## CrBeLa3S7 (P63)
r2SCAN and HSE06 results
remark: signs depend on the cell's orientation
d14: -4.0 pC/N
d15: 4.4 pC/N
d31: 6.3 pC/N
d33: -20.5 pC/N

## Cu3Ag3P2S8 (P1)
r2SCAN meta-GGA results
remark: signs depend on the cell's orientation
d21: -0.2 pC/N
d22: 1.5 pC/N
d23: -1.0 pC/N
d24: -1.3 pC/N
d25: -0.3 pC/N
d26: -6.8 pC/N

## AgB2O4 (I-42d)
r2SCAN and HSE06 results
remark: signs depend on the cell's orientation
d14: 1.5 pC/N
d36: 2.3 pC/N

## Al2SrO4 (C2)
r2SCAN meta-GGA results
remark: signs depend on the cell's orientation
d34: -7.5 pC/N
d36: 5.6 pC/N

## ZrHfSi2O8 (I-4m2)
r2SCAN meta-GGA results
remark: signs depend on the cell's orientation
d15: 0.2 pC/N
d31: 0.0 pC/N

## FeSc2TiO6 (P1)
r2SCAN+U and HSE06 results
remark: signs depend on the cell's orientation
d11: -1.1 pC/N
d12: 1.2 pC/N
d13: -0.1 pC/N
d14: 7.7 pC/N
d15: -4.3 pC/N
d16: 2.9 pC/N

## SnInO2F (P4mm)
r2SCAN+rVV10 and r2SCAN results
remark: signs depend on the cell's orientation
d15: 50.7 pC/N
d31: 8.1 pC/N
d33: -20.8 pC/N

## PtCuPS2 (Cmc21)
r2SCAN meta-GGA results
remark: signs depend on the cell's orientation
d15: 0.8 pC/N
d24: -1.9 pC/N
d31: 3.4 pC/N
d32: -1.8 pC/N
d33: -1.3 pC/N

## Cd2GeSiP4 (I-4)
r2SCAN meta-GGA results
remark: signs depend on the cell's orientation
d14: 3.0 pC/N
d15: 0.5 pC/N
d31: -0.1 pC/N
d36: -0.6 pC/N

## InZnAgSe3 (Cm)
r2SCAN+rVV10 and r2SCAN results
remark: signs depend on the cell's orientation
d31: -1.0 pC/N
d32: 2.3 pC/N
d33: -1.6 pC/N
d35: -5.2 pC/N

## Y15LuO24 (C2)
r2SCAN meta-GGA results
remark: signs depend on the cell's orientation
d14: -0.1 pC/N
d16: -0.1 pC/N
d21: 0.0 pC/N
d22: 0.0 pC/N
d23: -0.1 pC/N
d25: 0.0 pC/N

## CrInMgO4 (P4122)
r2SCAN+U and HSE06 results
remark: signs depend on the cell's orientation
d14: -0.3 pC/N

## Rb6Si10O23 (Amm2)
r2SCAN meta-GGA results
remark: signs depend on the cell's orientation
d15: 3.1 pC/N
d24: -0.8 pC/N
d31: 0.8 pC/N
d32: -0.8 pC/N
d33: -0.8 pC/N

## ordered In0.75Al0.25Sb (P-43m)
r2SCAN+rVV10 and r2SCAN results
remark: signs depend on the cell's orientation
d14: -3.2 pC/N

## gamma-KNO3
r2SCAN meta-GGA results
remark: signs depend on the cell's orientation
d15: 15.1 pC/N
d22: -1.7 pC/N
d31: 4.1 pC/N
d33: -26.0 pC/N

## TiAl2O5 (Cmc21)
r2SCAN meta-GGA results
remark: signs depend on the cell's orientation
d15: -0.1 pC/N
d24: 3.1 pC/N
d31: 2.3 pC/N
d32: -3.3 pC/N
d33: -0.4 pC/N

## CdAg2GeS4 (I-42m)
r2SCAN meta-GGA results
remark: signs depend on the cell's orientation
d14: -15.9 pC/N
d36: -9.7 pC/N

## GaSb
r2SCAN+rVV10 and r2SCAN results
remark: signs depend on the cell's orientation
d14: -5.1 pC/N
measured: piezoelectric coefficient d14 = -2.9 pC/N (zincblende)

## SrGe3Se4 (Pm)
r2SCAN+rVV10 and r2SCAN results
remark: signs depend on the cell's orientation
d31: 16.7 pC/N
d32: -7.3 pC/N
d33: -13.7 pC/N
d35: -4.2 pC/N

## Fe6OF11 (Cm)
r2SCAN+U and HSE06 results
remark: signs depend on the cell's orientation
d11: -2.0 pC/N
d12: 0.9 pC/N
d13: 0.8 pC/N
d15: -1.9 pC/N
d24: -0.6 pC/N
d26: -0.2 pC/N

## ordered Mg0.25Cd0.75Te (Amm2)
r2SCAN+rVV10 and r2SCAN results
remark: signs depend on the cell's orientation
d15: 5.5 pC/N
d24: -5.9 pC/N
d31: 3.0 pC/N
d32: -2.8 pC/N
d33: -0.3 pC/N

## SnFeZnLaO6 (Pc)
r2SCAN+U and HSE06 results
remark: signs depend on the cell's orientation
d11: -4.1 pC/N
d12: 19.6 pC/N
d13: -7.5 pC/N
d15: -0.7 pC/N
d24: 1.4 pC/N
d26: 10.8 pC/N

## KH4C2PO6 (P21)
r2SCAN meta-GGA results
remark: signs depend on the cell's orientation
d34: 8.2 pC/N
d36: -1.8 pC/N

## benitoite-type MgKP3O9
r2SCAN meta-GGA results
remark: signs depend on the cell's orientation
d22: 0.6 pC/N

## Bi2Se2S (R3m)
r2SCAN+rVV10 and r2SCAN results
remark: signs depend on the cell's orientation
d15: -17.1 pC/N
d22: 5.4 pC/N
d31: 0.0 pC/N
d33: -6.1 pC/N

## AlGaZn3Se6 (R3)
r2SCAN meta-GGA results
remark: signs depend on the cell's orientation
d11: 0.8 pC/N
d14: 0.8 pC/N
d15: -2.6 pC/N
d22: -0.1 pC/N
d31: -0.8 pC/N
d33: 0.1 pC/N

## wurtzite GaAs
r2SCAN meta-GGA results
remark: signs depend on the cell's orientation
d15: 1.8 pC/N
d31: 0.8 pC/N
d33: -2.2 pC/N

## SnO (Pca21)
r2SCAN+rVV10 and r2SCAN results
remark: signs depend on the cell's orientation
d15: -1.6 pC/N
d24: -2.9 pC/N
d31: 3.0 pC/N
d32: -15.2 pC/N
d33: 22.0 pC/N

## double perovskite CrFeBi2O6
r2SCAN+U and HSE06 results
remark: signs depend on the cell's orientation
d11: -6.9 pC/N
d14: 1.8 pC/N
d15: 64.5 pC/N
d22: 20.9 pC/N
d31: 3.3 pC/N
d33: 17.7 pC/N

## Zn2CdMgSe4 (I-42m)
r2SCAN+rVV10 and r2SCAN results
remark: signs depend on the cell's orientation
d14: 6.1 pC/N
d36: 3.7 pC/N

## In3CuP2Te2 (P-4m2)
r2SCAN+rVV10 and r2SCAN results
remark: signs depend on the cell's orientation
d15: 0.4 pC/N
d31: 0.0 pC/N

## ZrSrGe2O7 (C2)
r2SCAN meta-GGA results
remark: signs depend on the cell's orientation
d34: -13.4 pC/N
d36: 4.5 pC/N